DFT results

Li3Zr3Pd2PtGa3 (space group Imm2)
functional: DFT-r2SCAN
Pd–neighbour distance averaged over the 8 closest atoms: 2.726 Å

Pd3PtTe4 (space group C2/m)
functional: DFT-PBEsol
Pd–neighbour distance averaged over the 8 closest atoms: 2.793 Å
Pt–neighbour distance averaged over the 8 closest atoms: 2.786 Å

Pd2NiSc9 (space group Immm, #71)
functional: DFT-r2SCAN
Pd–neighbour distance averaged over the 8 closest atoms: 2.843 Å

Zn3Pd2NiSc6 (space group Cmmm, #65)
functional: DFT-r2SCAN
Pd–neighbour distance averaged over the 8 closest atoms: 2.830 Å